Simulation summary

the zirconium–osmium neutral-atom pair in isolation (lowest-energy spin-unrestricted solution found) was studied in scalar-relativistic r2SCAN, where its ⟨S^2⟩ at 0.8 Å separation equals 0.55, its ⟨S^2⟩ at 0.9 Å separation equals 0.05, its ⟨S^2⟩ at 1 Å separation equals 0.00, its ⟨S^2⟩ at 1.1 Å separation equals 0.00, its ⟨S^2⟩ at 1.2 Å separation equals 0.06 and its ⟨S^2⟩ at 1.3 Å separation equals 0.12.
Within scalar-relativistic r2SCAN, the calcium–technetium neutral-atom pair in isolation (lowest-energy spin-unrestricted solution found) is found to have a ⟨S^2⟩ at 0.25 Å separation of 3.77, a ⟨S^2⟩ at 0.3 Å separation of 3.77, a ⟨S^2⟩ at 0.35 Å separation of 8.75, a ⟨S^2⟩ at 0.4 Å separation of 0.76, a ⟨S^2⟩ at 0.45 Å separation of 0.76 and a ⟨S^2⟩ at 0.5 Å separation of 0.75.
the isolated neutral P–P diatomic system (lowest-energy spin-unrestricted solution found) was studied in scalar-relativistic r2SCAN, where its ⟨S^2⟩ at 0.4 Å separation equals 2.01, its ⟨S^2⟩ at 0.45 Å separation equals 2.00, its ⟨S^2⟩ at 0.5 Å separation equals 2.00, its ⟨S^2⟩ at 0.6 Å separation equals 0.00, its ⟨S^2⟩ at 0.7 Å separation equals 0.00 and its ⟨S^2⟩ at 0.8 Å separation equals 0.00.
the ruthenium–tin neutral-atom pair in isolation (lowest-energy spin-unrestricted solution found) was studied in scalar-relativistic r2SCAN, where its ⟨S^2⟩ at 0.8 Å separation equals 0.00, its ⟨S^2⟩ at 0.9 Å separation equals 0.00, its ⟨S^2⟩ at 1 Å separation equals 2.01, its ⟨S^2⟩ at 1.1 Å separation equals 2.01, its ⟨S^2⟩ at 1.2 Å separation equals 2.01 and its ⟨S^2⟩ at 1.3 Å separation equals 0.00.
the sodium–indium neutral-atom pair in isolation (lowest-energy spin-unrestricted solution found) was studied in scalar-relativistic r2SCAN, where its ⟨S^2⟩ at 1.1 Å separation equals 2.03, its ⟨S^2⟩ at 1.2 Å separation equals 2.02, its ⟨S^2⟩ at 1.3 Å separation equals 2.02, its ⟨S^2⟩ at 1.4 Å separation equals 2.02, its ⟨S^2⟩ at 1.5 Å separation equals 2.01 and its ⟨S^2⟩ at 1.6 Å separation equals 2.01.
Within scalar-relativistic r2SCAN, the oxygen–vanadium neutral-atom pair in isolation (lowest-energy spin-unrestricted solution found) is found to have a ⟨S^2⟩ at 0.125 Å separation of 0.75, a ⟨S^2⟩ at 0.15 Å separation of 0.75, a ⟨S^2⟩ at 0.2 Å separation of 0.75, a ⟨S^2⟩ at 0.25 Å separation of 0.75, a ⟨S^2⟩ at 0.3 Å separation of 0.75 and a ⟨S^2⟩ at 0.35 Å separation of 0.75.
Within scalar-relativistic r2SCAN, the selenium–silver neutral-atom pair in isolation (lowest-energy spin-unrestricted solution found) is found to have a ⟨S^2⟩ at 2.2 Å separation of 0.76.
Within scalar-relativistic r2SCAN, the beryllium–copper neutral-atom pair in isolation (lowest-energy spin-unrestricted solution found) is found to have a ⟨S^2⟩ at 0.8 Å separation of 0.76, a ⟨S^2⟩ at 0.9 Å separation of 0.76, a ⟨S^2⟩ at 1 Å separation of 0.77, a ⟨S^2⟩ at 1.1 Å separation of 0.77, a ⟨S^2⟩ at 1.2 Å separation of 0.77 and a ⟨S^2⟩ at 1.3 Å separation of 0.77.
Within scalar-relativistic r2SCAN, the aluminum–antimony neutral-atom pair in isolation (lowest-energy spin-unrestricted solution found) is found to have a ⟨S^2⟩ at 2 Å separation of 0.00, a ⟨S^2⟩ at 2.2 Å separation of 2.01 and a ⟨S^2⟩ at 2.4 Å separation of 2.01.
the palladium–rhenium neutral-atom pair in isolation (lowest-energy spin-unrestricted solution found) was studied in scalar-relativistic r2SCAN, where its ⟨S^2⟩ at 0.9 Å separation equals 3.81, its ⟨S^2⟩ at 1 Å separation equals 3.79, its ⟨S^2⟩ at 1.1 Å separation equals 1.45, its ⟨S^2⟩ at 1.2 Å separation equals 0.76, its ⟨S^2⟩ at 1.3 Å separation equals 0.76 and its ⟨S^2⟩ at 1.4 Å separation equals 0.76.
Within scalar-relativistic r2SCAN, the cobalt–tellurium neutral-atom pair in isolation (lowest-energy spin-unrestricted solution found) is found to have a ⟨S^2⟩ at 0.3 Å separation of 0.76, a ⟨S^2⟩ at 0.35 Å separation of 1.76, a ⟨S^2⟩ at 0.4 Å separation of 0.75, a ⟨S^2⟩ at 0.45 Å separation of 0.76, a ⟨S^2⟩ at 0.5 Å separation of 0.76 and a ⟨S^2⟩ at 0.6 Å separation of 0.76.
Within scalar-relativistic r2SCAN, the neon–barium neutral-atom pair in isolation (lowest-energy spin-unrestricted solution found) is found to have a ⟨S^2⟩ at 1.2 Å separation of 0.00, a ⟨S^2⟩ at 1.3 Å separation of 0.00, a ⟨S^2⟩ at 1.4 Å separation of 0.00, a ⟨S^2⟩ at 1.5 Å separation of 0.00, a ⟨S^2⟩ at 1.6 Å separation of 0.00 and a ⟨S^2⟩ at 1.8 Å separation of 0.00.
the chromium–osmium neutral-atom pair in isolation (lowest-energy spin-unrestricted solution found) was studied in scalar-relativistic r2SCAN, where its ⟨S^2⟩ at 0.3 Å separation equals 6.02, its ⟨S^2⟩ at 0.35 Å separation equals 6.01, its ⟨S^2⟩ at 0.4 Å separation equals 0.00, its ⟨S^2⟩ at 0.45 Å separation equals 2.00, its ⟨S^2⟩ at 0.5 Å separation equals 6.01 and its ⟨S^2⟩ at 0.6 Å separation equals 6.01.
Within scalar-relativistic r2SCAN, the chlorine–bismuth neutral-atom pair in isolation (lowest-energy spin-unrestricted solution found) is found to have a ⟨S^2⟩ at 0.7 Å separation of 2.01, a ⟨S^2⟩ at 0.8 Å separation of 2.01, a ⟨S^2⟩ at 0.9 Å separation of 2.01, a ⟨S^2⟩ at 1 Å separation of 2.01, a ⟨S^2⟩ at 1.1 Å separation of 2.01 and a ⟨S^2⟩ at 1.2 Å separation of 2.01.
Within scalar-relativistic r2SCAN, the calcium–lanthanum neutral-atom pair in isolation (lowest-energy spin-unrestricted solution found) is found to have a ⟨S^2⟩ at 0.25 Å separation of 0.76, a ⟨S^2⟩ at 0.3 Å separation of 0.76, a ⟨S^2⟩ at 0.35 Å separation of 3.76, a ⟨S^2⟩ at 0.4 Å separation of 1.76, a ⟨S^2⟩ at 0.45 Å separation of 1.76 and a ⟨S^2⟩ at 0.5 Å separation of 3.75.
the yttrium–zirconium neutral-atom pair in isolation (lowest-energy spin-unrestricted solution found) was studied in scalar-relativistic r2SCAN, where its ⟨S^2⟩ at 1.3 Å separation equals 3.76, its ⟨S^2⟩ at 1.4 Å separation equals 3.76, its ⟨S^2⟩ at 1.5 Å separation equals 3.76, its ⟨S^2⟩ at 1.6 Å separation equals 3.77, its ⟨S^2⟩ at 1.8 Å separation equals 0.76 and its ⟨S^2⟩ at 2 Å separation equals 0.79.